First-principles data

At the PBEsol level, a N atom occupying an O lattice site in rutile SnO2 [No. 136] (under +3% of biaxial strain in the (001) plane, 12.5% N) shows a net spin magnetic moment per cell of 1 μ_B and a largest local magnetic moment (spin contribution) of 0.771 μ_B. At the r2SCAN level, an As atom occupying a S lattice site in potassium manganese sulfide (K2MnS2) [No. 72] (25% As) (remark: not the ground state) shows a net spin magnetic moment per cell of 9 μ_B and a largest local magnetic moment (spin contribution) of 4.068 μ_B. According to LDA, a neutral Ga vacancy defect (site 1 of 2) in ordered Ga0.4Al0.6P [No. 8] (30-atom cell) (remark: doubtful: the moment doesn't fit the electron count, so bands are partly filled on this k-mesh) has a net spin magnetic moment per cell of 1.205 μ_B and a largest local magnetic moment (spin contribution) of 0.144 μ_B. According to PBEsol, an Ag atom occupying a Mg lattice site (next to 3 S and 1 Se) in Mg3S2Se [No. 156] (1 in 12) (remark: doubtful: the moment doesn't fit the electron count, so bands are partly filled on this k-mesh) has a net spin magnetic moment per cell of 0.565 μ_B and a largest local magnetic moment (spin contribution) of 0.115 μ_B. According to vdW-DF-C09, a neutral C vacancy (site 1 of 2) in graphite (C) [P63/mmc] (48-atom cell) (remark: doubtful) has a net spin magnetic moment per cell of 0.491 μ_B and a largest local magnetic moment (spin contribution) of 0.124 μ_B. At the rev-vdW-DF2 level, a S atom occupying a Br lattice site in Na4PBr [No. 166] (1 in 4) (remark: doubtful: the moment doesn't fit the electron count, so bands are partly filled on this k-mesh) shows a net spin magnetic moment per cell of 0.779 μ_B and a largest local magnetic moment (spin contribution) of 0.086 μ_B. According to PBEsol, Ga substituting for Sn in MgAg2SnS4 [I-4] (1 in 4) (remark: doubtful: the moment doesn't fit the electron count, so bands are partly filled on this k-mesh) has a net spin magnetic moment per cell of 0.574 μ_B and a largest local magnetic moment (spin contribution) of 0.039 μ_B. According to HSEsol, a neutral O vacancy defect in iron oxide (Fe2O3) [No. 167] (40-atom cell) has a net spin magnetic moment per cell of 18 μ_B and a largest local magnetic moment (spin contribution) of 2.030 μ_B. According to RPBE, a neutral N vacancy defect (next to 3 Ge) in ordered Ge1.5Si1.5N4 [No. 174] (28-atom cell) has a net spin magnetic moment per cell of 1 μ_B and a largest local magnetic moment (spin contribution) of 0.087 μ_B. According to PBE+D3, Ga substituting for Si in GeSiO4 [I-4] (under +2.25% of biaxial strain in the (001) plane, 1 in 4) has a net spin magnetic moment per cell of 1 μ_B and a largest local magnetic moment (spin contribution) of 0.122 μ_B. According to PBE, a neutral Si vacancy defect (site 3 of 11) in GeSi11 [No. 8] (36-atom cell) (remark: doubtful: the moment doesn't fit the electron count, so bands are partly filled on this k-mesh) has a net spin magnetic moment per cell of 0.500 μ_B and a largest local magnetic moment (spin contribution) of 0.234 μ_B. According to PBE, a Br atom occupying a Te lattice site (site 2 of 2) in ordered MgS0.75Te0.25 [No. 6] (1 in 4) has a net spin magnetic moment per cell of 0.999 μ_B and a largest local magnetic moment (spin contribution) of 0.278 μ_B. At the WC level, a F atom occupying an O lattice site in nickel oxide (NiO) [No. 166] (1 in 14) (remark: doubtful) shows a net spin magnetic moment per cell of 0.000 μ_B and a largest local magnetic moment (spin contribution) of 1.288 μ_B. At the HSE06@PBE level, a Sn atom occupying a Bi lattice site in a sheet of BiOBr (1 in 8) shows a net spin magnetic moment per cell of 1 μ_B and a largest local magnetic moment (spin contribution) of 0.262 μ_B. According to LDA, a N atom occupying an O lattice site (7-fold site) in cesium rubidium tantalum oxide (Cs2RbTaO8) [No. 121] (1 in 16) has a net spin magnetic moment per cell of 1 μ_B and a largest local magnetic moment (spin contribution) of 0.306 μ_B. According to PBEsol, a Ge atom occupying a Ga lattice site in a sheet of gallium sulfide (GaS) (1 in 18) (remark: doubtful) has a net spin magnetic moment per cell of 0.500 μ_B and a largest local magnetic moment (spin contribution) of 0.065 μ_B.